{"formula": "ScHf5", "sg": "P-62m, no. 189", "case": "lithium interstitial (Li(i))", "xc": "r2SCAN", "Li–host binding energy for a single guest atom [eV]": -2.53, "voltage for inserting one lithium atom [V]": -2.53, "volume occupied by a single inserted Li atom [Å^3]": 13.2, "ΔM_tot of the cell on adding one Li atom [μB]": 0.00}
{"formula": "Zr5O2N5", "sg": "C2/m, no. 12", "case": "lithium interstitial (Li(i))", "xc": "r2SCAN", "Li–host binding energy for a single guest atom [eV]": -0.51, "voltage for inserting one lithium atom [V]": -0.51, "volume occupied by a single inserted Li atom [Å^3]": 5.4, "ΔM_tot of the cell on adding one Li atom [μB]": 0.00}
{"formula": "Sc6CN2", "sg": "C2/m", "case": "interstitial Li", "xc": "r2SCAN", "Li–host binding energy for a single guest atom [eV]": -2.19, "voltage for inserting one lithium atom [V]": -2.19, "volume occupied by a single inserted Li atom [Å^3]": 13.3, "ΔM_tot of the cell on adding one Li atom [μB]": 0.00}
{"formula": "ordered Hf0.5Zr0.5O2", "sg": "P21/c, no. 14", "case": "lithium interstitial (Li(i))", "xc": "r2SCAN", "remark": "may include the filling of a band", "Li–host binding energy for a single guest atom [eV]": -0.57, "voltage for inserting one lithium atom [V]": -0.57}